HISS predicts that a slab model of the (0001) surface of AgAu8Zn6 (approximately 11 Å thick, indexed in the unit cell of the ordered structure) has a calculated Eg of 0.0 eV. In the lab, Co (P63/mmc) shows a work function of 5.2 eV (single crystal, (0001) face, angle-resolved photoemission). HSE06 gives Co(0001) surface (P6/mmm) (slab thickness = 10.4 Å) (remark: doubtful: the cells may be in different spin or electronic states, so their differences needn't come from the stated change) an E_vac − EF of 4.2 eV. vdW-DF-cx predicts that ordered Cd0.8Hg0.2S0.8Te0.2(100) surface (Imm2) (slab thickness = 6.4 Å) has a calculated min. direct gap of 1.106 eV. r2SCAN gives the (110) surface of Pt5Ni4Cu (P4/mmm) (5.7 Å film) an E_vac − EF of 5.2 eV.